[LAK on r²SCAN geometries] reduced-density amorphous InGaZnO₄ (ρ = 5.24 g cm⁻³), Zn atom (neighbours O at 1.99, 2.03, 2.08 and 2.09 Å; H at 1.83 Å; nearest metal Zn at 2.93 Å; 1.83 Å from the defect) at interstitial H (charge -1; as H on metal; nearest metals Zn at 1.8 Å, In at 1.9 Å, Zn at 2.7 Å, Ga at 2.7 Å and In at 2.8 Å) (remark: such values missed their lab check; a learned potential made the glass; usually not the lowest form at this charge; includes a lasting rearrangement of the glass): QCC C_Q for Zn-67 = 14.6 MHz, electric-field-gradient (EFG) asymmetry η = 0.51
[PBE0-D3(BJ)/SMD//B3LYP-D4] the aqueous cleavage of the Si-C bond of Si(NH2)3-CH2SiH3 (a cluster model of SiCN) by HF, 3 further explicit waters, etchant at 1 mol/L, associative path (remark: this method missed its lab check; probably overstates the barrier, as another protonated group would leave first): ΔG‡(25 °C, largest rise from reactants or any earlier minimum, incl. off-path) = 126.8 kJ/mol, log10 of the Eyring rate constant per bond (s⁻¹) at 25 °C and 1 M etchant = -9.4